{"formula": "O2Ti", "sg": "Fd-3m", "xc": "B3LYP", "calculated energy band gap [eV]": 5.23, "measured": "O2Ti (phase not stated): band gap = 3.2 eV"}
{"formula": "defect chalcopyrite Ga2S4Zn", "xc": "HSE06@PBE", "calculated energy band gap [eV]": 3.55}
{"formula": "SSn", "sg": "P63/mmc", "xc": "HSE06", "calculated energy band gap [eV]": 0.00, "measured": "SSn (orthorhombic, Pnma): band gap = 1.1 eV (approximate)"}
{"formula": "C6GeSi5", "sg": "P3m1", "xc": "SCAN", "calculated energy band gap [eV]": 2.07}
{"formula": "IPSn", "sg": "Cm", "case": "+3.38% shear strain between [010] and [001]", "xc": "r2SCAN", "remark": "doubtful: the k-points may have missed a band edge, or a crossing of bands", "calculated energy band gap [eV]": 0.54}
{"formula": "ClIn", "sg": "Cmcm", "case": "+2.4% uniaxial strain along [010], other dimensions held", "xc": "HSE06@PBE", "calculated energy band gap [eV]": 1.36}
{"formula": "CdHgSeTe", "sg": "Pmm2", "xc": "r2SCAN", "remark": "doubtful: so small a gap may close between the k-points", "calculated energy band gap [eV]": 0.09}
{"formula": "CaF3Rb", "sg": "Pm-3m", "xc": "GW (G0W0@PBE)", "calculated energy band gap [eV]": 10.06, "measured": "band gap = 10.8 eV (perovskite, impurity luminescence excitation spectrum)"}